At the r²SCAN level, La6CoGa2 in P-62m shows a density of states at the Fermi level of 1.24 per eV per atom. At the r²SCAN level, orthorhombic LaPt$_2$Ga$_3$ in Cmcm shows a density of states at the Fermi level of 0.35 per eV per atom. According to r²SCAN, hexagonal Ca$_2$AuZn$_2$P$_3$ in P6$_3$/mmc has a density of states at the Fermi level of 0.064 per eV per atom. According to r2SCAN+rVV10, monoclinic Sr$_3$Au$_4$Bi$_2$ in C2/m has a density of states at the Fermi level of 0.27 per eV per atom. At the r²SCAN level, Ba3RhAu in P21/m shows a density of states at the Fermi level of 0.82 per eV per atom. At the r²SCAN level, orthorhombic V$_{12}$Si$_3$P in Pmmm shows a density of states at the Fermi level of 1.20 per eV per atom. According to r2SCAN+rVV10, monoclinic Rb$_2$ScPaSe$_4$ in P2/m has a density of states at the Fermi level of 0.38 per eV per atom. According to r²SCAN, MnNi2AgN in P4/mmm has a density of states at the Fermi level of 0.33 per eV per atom. At the r²SCAN level, tetragonal ZrNb in P4/nmm shows a density of states at the Fermi level of 1.38 per eV per atom. According to r²SCAN, orthorhombic MnPd$_3$Al in Cmcm has a density of states at the Fermi level of 0.40 per eV per atom. According to r²SCAN, orthorhombic Sc$_2$TiPt$_2$In$_3$ in Amm2 has a density of states at the Fermi level of 0.43 per eV per atom. At the r²SCAN level, rhombohedral Zn$_4$Ga in R-3m shows a density of states at the Fermi level of 0.29 per eV per atom.